We ran r2SCAN+rVV10 on a Ta substitutional on Al in ordered AlSb₀.₇₅As₀.₂₅ (P4̄3m) (an ordered alloy) and found that its Bader charge of the Ta atom (defect charge +2) is 1.30 e, its Bader charge of the Ta atom (defect charge +1) is 1.21 e and its Bader charge of the Ta atom (defect charge 0) is 1.08 e.
We ran RPBE on rescaled r2SCAN geometries on the bound Br–vacancy pair, with the vacancy on the Al site, in Al₃Ti (I4/mmm) (the lowest of the inequivalent Al sites, Br next to 4 Ti and 8 Al, including the vacancy's formation, Br taken from Br2 gas, removed Al referred to the pure element) (remark: not checked against measurements) and found that its solution energy (without zero-point energy) is 2.18 eV and its solution energy (with zero-point energy from r2SCAN) is 2.20 eV.
When missing O atom near the interface of a GeO₂ film on Ge(111) (4.7 Å into the amorphous GeO2 from interface 1, at a site bonded to 2 Ge) is calculated with HSE06 (remark: one site in one model; one charge is only metastable; this method missed its lab check), the transition level above valence band of Ge (+2/+1) is -0.18 eV, the transition level below conduction band of Ge (+2/+1) is 0.84 eV, the transition level above valence band of amorphous GeO2 (+2/+1) is 3.26 eV, the transition level below conduction band of amorphous GeO2 (+2/+1) is 1.93 eV, the transition level above valence band of Ge (+2/0) is -0.91 eV and the transition level below conduction band of Ge (+2/0) is 1.58 eV.
When an ordered monolayer of the carboxylic acid C13H10O2 (R-COOH → RCOO* + ½ H2, R = biphenyl-4-yl) on clean Ni(111) (3.21 molecules per nm², 1 per cell) is calculated with r2SCAN+rVV10 on rev-vdW-DF2 geometries (remark: not checked against measurements; uncertain by about 0.2 μB), the change in the ferromagnetic slab's spin moment on coating is 0.2 μB per molecule.
We ran r2SCAN-D4/SMD//B3LYP-D4 on the aqueous cleavage of the Si-N bond of SiF3-NHSi(CH3)3 (a cluster model of SiCN) by acid hydrolysis with H3O⁺ (3 further explicit waters, etchant at 1 mol/L, associative path) (remark: this method missed its lab check; probably too high, as the hydronium must stay beside the bond) and found that its Gibbs energy of the reactant complex relative to the separated reactants (25 °C) is 31.6 kJ/mol, its Gibbs energy of the first intermediate relative to the separated reactants (adduct, 25 °C) is 48.6 kJ/mol, its Gibbs energy of the second intermediate relative to the separated reactants (adduct, 25 °C) is 2.6 kJ/mol, its Gibbs energy of the third transition state relative to the separated reactants (H transfer, 25 °C) is 5.4 kJ/mol, its Gibbs energy of the third intermediate relative to the separated reactants (adduct, 25 °C) is -7.4 kJ/mol and its Gibbs energy of the fourth transition state relative to the separated reactants (Si-N breaks and H transfer, 25 °C) is 32.2 kJ/mol.
When Ti on Al's site next to interstitial H in wurtzite AlN (P63mc) (net spin 1 μB at charge +1 and 0 μB at charge 0, in a metastable form at charge 0) is calculated with DD-r2SCAN (remark: one charge is never the lowest (negative U); a lower electronic state was found; such barriers missed their lab check, and real ones can be far lower), the classical capture barrier from the configuration-coordinate curves (electron capture at charge +1) is 0.05 eV and the Marcus capture barrier (electron capture at charge +1) is 0.01 eV.
We ran r2SCAN on Ga migration by the interstitial mechanism in Ti2AlN (P63/mmc) and found that its Bader charge of Ga (in the lowest state) is -2.54 e, its magnetic moment of Ga (in the lowest state) is 0 μB, its relaxation volume (in the lowest state) is 10.9 Å³, its shortest Ga-Al distance (in the lowest state) is 2.28 Å and its shortest Ga-Ti distance (in the lowest state) is 2.76 Å.
We ran r2SCAN on the W–Si complex (W_Hf–Si_Hf) in monoclinic HfO₂ (P2₁/c) (net spin 0 μB at charge +2 and 1 μB at charge +1) (remark: from an extrapolated curve; such barriers missed their lab check, and real ones can be far lower) and found that its classical capture barrier from the configuration-coordinate curves (electron capture at charge +2) is 0.45 eV.